Calculated properties

## gaseous CH3CH2CH2CH3, 10 Pa mixed with 100 Pa of N2
unimolecular rate theory on CCSD(T)//PBE0-D3(BJ) results
remark: the same calculation in ωB97M-V missed its lab check on main-group rates; faster routes may be missing
log10 of an upper bound on the total one-step unimolecular decomposition rate in s⁻¹ at 100 °C: -30.4
log10 of an upper bound on the total one-step unimolecular decomposition rate in s⁻¹ at 200 °C: -19.6
log10 of an upper bound on the total one-step unimolecular decomposition rate in s⁻¹ at 300 °C: -12.6
log10 of an upper bound on the total one-step unimolecular decomposition rate in s⁻¹ at 400 °C: -7.6
temperature at which the maximum estimate of the total one-step unimolecular dissociation rate reaches 0.01 s⁻¹: 575 °C

## Ru(0001), with a quarter layer of O in hcp hollows (2×2), Br atom (bonded to H, and to Ru of the surface; donating an H bond to O) of intact adsorbed HBr, coverage 0.99 per nm²
PBEsol ΔSCF on r2SCAN+rVV10 geometries results
remark: not checked against measurements; at best metastable, as a reacted form is lower
Br 3d5/2 binding energy plus the adsorbate-free surface's work function minus the 3d5/2 binding energy of Br bonded to H in gaseous HBr: -1.62 eV

## a free-standing (111) film of 3 cation layers cut from monoclinic (P21/c) Hf0.5Zr0.5O2, Hf and Zr in alternate planes, with 4 H2O taken up on each face per 49 Å² cell
one-shot HSE06 on r2SCAN+rVV10 orbitals and geometries results
remark: the same calculation in r2SCAN+rVV10 missed its lab check
γ_surf (mean of both faces, relative to the crystal and free H2O at 0 K): -0.07 J/m2
average adsorption energy E_ads per H2O molecule, referenced to the clean slab (negative if favourable): -1.034 eV

## GaAs(110), with one OH on each top Ga and one H on each top As, etch step *Ga + *OH + HI(g) → *Ga-I + H2O(g) (HI turning OH into H2O), 1.35 nm² supercell
ωB97M-V//r2SCAN+rVV10 results
remark: not checked against measurements; a higher saddle may lie on the way; the saddle covers only a later part of the step; the saddle covers only part of the step; the surface is metastable, as it has a lower form
reverse barrier height referenced to the adsorbed products: 0.68 eV

## cleavage of the Si–Si bond in the Si cluster model SiH2(SiH3)-SiH3 by HCl in water, direct reaction with 1 M pre-associated etchant without forming an adduct, 3 extra explicit solvent waters
ωB97M-V/SMD//B3LYP-D4 results
remark: this method missed its lab check
Gibbs free energy of the reactant complex relative to the separated reactants at 25 °C: 28.9 kJ/mol
Gibbs energy of the transition state relative to the separated reactants (Si-Cl forms, Si-Si breaks and H transfer, 25 °C): 126.4 kJ/mol
Gibbs free energy of the product complex relative to the separated reactants at 25 °C: -34.8 kJ/mol

## an O vacancy holding one H in amorphous In-Zn oxide (In:Zn = 1:3), charge 0, with H bonded to Zn at 1.61 Å, Zn at 1.66 Å, and 2.56 Å from the nearest O
r2SCAN results
remark: a learned potential made the glass
Bader charge of H: -0.41 e

## bare (0001) face of beta-Si3N4, O atom (bonded to C, and to Si of the surface) of intact adsorbed CO, at a coverage of 0.67/nm²
r2SCAN on r2SCAN+rVV10 geometries results
remark: the surface is metastable, as it has a lower form; less sure, as electrons probably drifted into a level that the hole pulls down
Bader charge on O in the core-hole state, including the charge of the hole: -0.76 e
adsorbate Bader electron gain in the core-hole state (overstates charge transfer): 0.53

## CH3NCH* → CH3N* + CH* on the Si-terminated C49-TiSi2(021) surface (a < c < b)
harmonic transition-state theory on optB88-vdW//rev-vdW-DF2 results
remark: the same calculation in rev-vdW-DF2 missed its lab check on barriers
log10 k_fwd (s⁻¹) at 200 °C: 6.2
log10 k_fwd (s⁻¹) at 300 °C: 7.3
log10 k_fwd (s⁻¹) at 400 °C: 8.2
log10 of the reverse rate constant in s⁻¹ at 300 °C, per site at unit coverages: -2.5

## In-Zn-O in the amorphous phase (In:Zn at. ratio 1:1), O atom (neighbours Zn at 1.93 Å (which has 4 O), Zn at 1.97 Å (3 O), In at 2.18 Å (5 O), In at 2.34 Å (5 O); 2.77 Å from the defect) at an O vacancy (charge 0; the missing O was bonded to 2 In and 1 Zn; nearest metals Zn at 1.7 Å, In at 1.7 Å, In at 2.1 Å, In at 3.2 Å and In at 3.4 Å)
HSE06 on r2SCAN geometries results
remark: such values missed their lab check; a learned potential made the glass
nuclear quadrupole coupling constant C_Q of ¹⁷O: 2.61 MHz
EFG tensor asymmetry: 0.50

## GaAl7N8 in Cm, lanthanum atom occupying an aluminum lattice site, chemically ordered alloy, 2a site, 4 N neighbors, mean bond length 1.90 Å
HSE06 results
highest stable charge state: 1 e
lowest value of q among the stable charge states: 0.00 e

## elementary step *NO → *N + *O on the Al-terminated (110) surface of Al3Ta
rev-vdW-DF2 results
remark: this method missed its lab check
activation barrier relative to the adsorbed reactant: 0.22 eV

## protonolysis reaction AlH(CH3)2(g) + N2H4(g) → AlH(NH2NH)(CH3)(g) + CH4(g)
transition-state theory with Eckart tunneling on ωB97M-V//ωB97X-D3(BJ) results
remark: this method missed its lab check on rates
log₁₀ reaction probability per collision (100 °C, high-pressure limit): -7.5
log₁₀ reaction probability per collision (200 °C, high-pressure limit): -7.0
log₁₀ reaction probability per collision (300 °C, high-pressure limit): -6.7
log₁₀ reaction probability per collision (400 °C, high-pressure limit): -6.4

## step N2H4* + O* → NH2NH* + OH* on Mo(110) with a preadsorbed O coverage of 6.2 nm⁻², supercell area of 1.12 nm²
harmonic transition-state theory on RPBE//rev-vdW-DF2 results
log10 of the forward rate constant in s⁻¹ at 200 °C, per site at unit coverages: 5.5
log10 of the forward rate constant in s⁻¹ at 300 °C, per site at unit coverages: 6.7
log10 of the forward rate constant in s⁻¹ at 400 °C, per site at unit coverages: 7.7
log10 of the reverse rate constant in s⁻¹ at 300 °C, per site at unit coverages: 2.3

## Ti-doped polar orthorhombic ZrO2 (Pca2₁) with Ti on 6.25% of cation sites, (111) thin film, in-plane biaxial strain -1%, one Zr30Ti2O64 quasirandom supercell, homogeneous ferroelectric switching with the path passing through the tetragonal polymorph
r2SCAN+rVV10 results
volume per cation at the transition state: 33.51 Å3
theoretical bandgap (at the transition state): 3.60 eV

## amorphous SiO2 with 4.1 OH per nm², reaction C4H11O2Si* + H* → C4H10 + H2O2Si* at a full inhibitor layer of butyltrihydroxysilane (bound by Si(nBu)(OH)3 + H* → SiC4H11O2* + H2O; 2.8 per nm²), 1.45 nm² cell
r2SCAN+rVV10 results
remark: this method missed its lab check on layers' densities and losses; a higher saddle may lie on the way; one patch of a glass that a learned potential made; the slab has a lower form
activation energy: 2.48 eV

## CaZnPb in P63/mmc, after r2SCAN structural relaxation
r2SCAN results
⟨v_F⟩: 6.59 ×10⁵ m/s